{"formula": "KNbWO6", "sg": "P2", "xc": "r²SCAN+U", "volumetric mass density [g cm⁻³]": 5.61, "signed distance to the hull of all other phases (positive above) [meV/atom]": -10}
{"formula": "ZnAlNOF6", "sg": "C2/m, No. 12", "xc": "r2SCAN meta-GGA", "volumetric mass density [g cm⁻³]": 3.12, "signed distance to the hull of all other phases (positive above) [meV/atom]": -1, "cohesion energy [eV atom⁻¹]": 4.26}
{"formula": "TmOBr", "sg": "P4/nmm, No. 129", "xc": "r²SCAN+D4", "volumetric mass density [g cm⁻³]": 7.41, "signed distance to the hull of all other phases (positive above) [meV/atom]": -84}
{"formula": "TiPd5Hg2", "sg": "P4/mmm", "xc": "DFT (PBEsol)", "volumetric mass density [g cm⁻³]": 12.97, "signed distance to the hull of all other phases (positive above) [meV/atom]": 18, "density of states at the Fermi level [per eV per atom]": 0.21}
{"formula": "LaThSc2Sb4", "sg": "R-3m", "xc": "r2SCAN meta-GGA", "volumetric mass density [g cm⁻³]": 6.67, "signed distance to the hull of all other phases (positive above) [meV/atom]": 24, "cohesion energy [eV atom⁻¹]": 4.72, "density of states at the Fermi level [per eV per atom]": 0.30}
{"formula": "Ba6AuIn7O16", "sg": "I-42d, No. 122", "xc": "r2SCAN meta-GGA", "volumetric mass density [g cm⁻³]": 5.27, "signed distance to the hull of all other phases (positive above) [meV/atom]": 91, "cohesion energy [eV atom⁻¹]": 4.69}
{"formula": "Sc2AsTe", "sg": "P63/mmc, No. 194", "xc": "DFT (PBEsol)", "volumetric mass density [g cm⁻³]": 5.52, "signed distance to the hull of all other phases (positive above) [meV/atom]": -31, "density of states at the Fermi level [per eV per atom]": 0.53}
{"formula": "Ga3Ge2As2", "sg": "Cm, No. 8", "xc": "DFT (PBEsol)", "volumetric mass density [g cm⁻³]": 5.24, "density of states at the Fermi level [per eV per atom]": 0.23}